First-principles data

1. Ni7Al (I4/mmm), (100) in-plane biaxial strain of -1.5%: DFT (PBEsol) (remark: without LO-TO splitting) ω_max(Γ) 355 1/cm